Simulation summary

cubic GdPaIr4 (space group F-43m) / r2SCAN / heat of formation: -0.80 eV/atom